ScGa2Al3N6 in C2/m, neutral Sc-on-Ga antisite, 36-atom cell, from the pure elements
functional: GGA-PBEsol
remark: doubtful: it includes the strain energy of another functional's geometry
energy of formation: -3.63 eV

rock-salt VC in Fm-3m, N_i^{0} defect, 32-atom simulation cell, V-rich chemical potentials
functional: GGA-PBEsol
energy of formation: 4.19 eV

GeSiCSn in P3m1, neutral Si interstitial, 32-atom cell, from the pure elements
functional: MACE-MPA-0 (machine-learned potential)
energy of formation: 3.05 eV

ordered Ta0.25Nb0.75P in C2, V_P^{0} defect (site 3 of 3), 32-atom supercell, referenced to the pure elements
functional: PET-OMat-S+D3(BJ) (machine-learned potential)
energy of formation: 4.63 eV

Ir1 Pt6 Rh1 in P-6m2, V_Pt^{0} defect (site 1 of 2), 24-atom supercell, referenced to the pure elements
functional: MACE-MPA-0 (machine-learned potential)
energy of formation: 0.86 eV

GeS2 in P42/nmc, neutral Ge vacancy, 24-atom cell, S-rich
functional: revPBE+D3(BJ)
remark: doubtful: it includes the strain energy of another functional's geometry
energy of formation: 1.75 eV

PbSn in F-43m, neutral Sn vacancy, 32-atom cell, Pb-rich
functional: PET-MAD-S 1.6 (machine-learned potential)
energy of formation: 1.17 eV

Co3 Si4 V2 in P-3m1, v_Co^{0} defect (next to 8 Si), 36-atom supercell, referenced to the pure elements
functional: GGA-PBEsol
energy of formation: 2.76 eV

ordered Ga1.5Al0.5O3 in R3, V_O^{0} defect (site 1 of 2), 40-atom supercell, referenced to the pure elements
functional: PW91
remark: doubtful: it includes the strain energy of another functional's geometry
energy of formation: 5.07 eV

ordered AlAs0.5Sb0.5 in P3m1, Al_As^{0} defect, 36-atom supercell, referenced to the pure elements
functional: GGA-PBEsol
energy of formation: 3.10 eV

Al4 Sr1 in I4/mmm, V_Al^{0} defect (5-fold site), 25-atom simulation cell, Sr-rich chemical potentials
functional: WC
remark: doubtful: it includes the strain energy of another functional's geometry
energy of formation: 0.61 eV

Ba1 Nb2 O6 Pb1 in P4/mmm, V_Ba^{0} defect, 40-atom supercell, referenced to the pure elements
functional: GGA-PBE
remark: doubtful: it includes the strain energy of another functional's geometry
energy of formation: 2.40 eV

As1 Ga6 P5 in Pmm2, As_P^{0} defect (site 2 of 3), 24-atom supercell, referenced to the pure elements
functional: MS2
remark: doubtful: it includes the strain energy of another functional's geometry
energy of formation: 0.16 eV

Al2 N7 Sc5 in C2/m, V_N^{0} defect (site 2 of 4), 42-atom supercell, referenced to the pure elements
functional: GGA-PBEsol
energy of formation: 3.30 eV

Ac1 H2 in Fm-3m, V_H^{0} defect, 48-atom simulation cell, H-rich chemical potentials
functional: GGA-PBEsol
energy of formation: 1.42 eV

Pd1 S6 Ta2 in C2/m, V_S^{0} defect (site 1 of 3), 27-atom supercell, referenced to the pure elements
functional: PBE+D3(BJ)
energy of formation: 2.10 eV

As2 Mo1 Nb1 in P-3m1, As_Nb^{0} defect (site 1 of 2), 32-atom supercell, referenced to the pure elements
functional: TPSS
remark: doubtful: it includes the strain energy of another functional's geometry
energy of formation: 3.36 eV

ordered Sn0.5Si0.5C in P6_3mc, Cu_i^{0} defect, 32-atom supercell, referenced to the pure elements
functional: WC
remark: doubtful: it includes the strain energy of another functional's geometry
energy of formation: 4.44 eV

As1 B2 Sb1 in P-4m2, O_i^{0} defect, 32-atom supercell, referenced to the pure elements
functional: r²SCAN
remark: doubtful: it includes the strain energy of another functional's geometry
energy of formation: -1.15 eV

Hf1 S1 Se1 in P3m1, V_Hf^{0} defect (site 1 of 4), 36-atom supercell, referenced to the pure elements
functional: MACE-MPA-0 (machine-learned potential)
remark: doubtful: it includes the strain energy of another functional's geometry
energy of formation: 6.53 eV

WGeSi in Amm2, neutral W-on-Ge antisite (next to 2 Ge, 3 Si and 5 W), 24-atom cell, from the pure elements
functional: PET-MAD-S 1.6 (machine-learned potential)
energy of formation: 1.87 eV

Pt1 S2, S_Pt^{0} defect in a sheet, 36-atom simulation cell, Pt-rich chemical potentials
functional: MACE-MPA-0 (machine-learned potential)
energy of formation: 2.46 eV

Cd1 Pb5 Te6 in P-1, Te_Pb^{0} defect (site 2 of 3), 24-atom supercell, referenced to the pure elements
functional: LDA
energy of formation: 1.25 eV

cassiterite (SnO2), V_O^{0} defect, 24-atom simulation cell, O-rich chemical potentials
functional: GGA-PBE
remark: doubtful: it includes the strain energy of another functional's geometry
energy of formation: 3.93 eV

Pt3PdGe2Si2 in Pm, neutral Ge vacancy (next to 1 Pd, 5 Pt and 2 Si), 32-atom cell, from the pure elements
functional: GGA-PBEsol
energy of formation: 1.11 eV

Ag1 P1 S3 in C2/m, V_P^{0} defect, 30-atom supercell, referenced to the pure elements
functional: GGA-PBEsol
energy of formation: 1.83 eV

Cd3ZnS4 in P-43m, neutral Cd vacancy, 32-atom cell, from the pure elements
functional: GGA-PBEsol
energy of formation: 3.94 eV

SnPtS2Se2 in P2/m, neutral Se vacancy, 24-atom cell, from the pure elements
functional: r²SCAN+D3(BJ)
energy of formation: 2.16 eV

S1 Se3 Te2 Zn6 in P3m1, V_Te^{0} defect (site 2 of 2), 36-atom supercell, referenced to the pure elements
functional: vdW-DF-cx
remark: doubtful: it includes the strain energy of another functional's geometry
energy of formation: 3.41 eV

Hg3 Mg2 S1 Te4 in Cm, V_Mg^{0} defect (next to 4 Te), 30-atom supercell, referenced to the pure elements
functional: r²SCAN
remark: doubtful: it includes the strain energy of another functional's geometry
energy of formation: 3.77 eV

Ga3 In1 S1 Se3 in P3m1, S_Se^{0} defect (site 1 of 3), 32-atom supercell, referenced to the pure elements
functional: SevenNet-0+D3(BJ) (machine-learned potential)
energy of formation: -0.23 eV

Ni3 Pt1 Si4 in Pmc2_1, V_Ni^{0} defect (site 1 of 3), 32-atom supercell, referenced to the pure elements
functional: r²SCAN
remark: doubtful: it includes the strain energy of another functional's geometry
energy of formation: 2.26 eV